Computed values

We ran rev-vdW-DF2 on MoCp(CO)2(NO) adsorbed on Mo(110) precovered with 11.4 O per nm² (slab cell with a surface area of 1.75 nm²) (remark: this method missed its lab check on clean surfaces; the layer rearranges into a higher form than its reference, and a lower one may exist; an adsorbed state may be short-lived; it may split as it lands; the layer has a lower arrangement that the search missed) and found that its change in adsorbate binding energy from the clean surface (positive = weakened, negative = strengthened) is 3.12 eV.
We ran ωB97M-V//PBE0-D3(BJ) on the gas-phase reaction AlMe2F → AlMe2 + F (remark: not checked against measurements) and found that its bond strength as the dissociation enthalpy at T = 298 K is 675.6 kJ mol⁻¹, its reaction Gibbs energy, ΔrG, at T = 298 K and p = 1 bar is 638 kJ mol⁻¹, its reaction Gibbs energy, ΔrG, at T = 500 K and p = 1 bar is 612 kJ mol⁻¹ and its reaction Gibbs energy, ΔrG, at T = 700 K and p = 1 bar is 586 kJ mol⁻¹.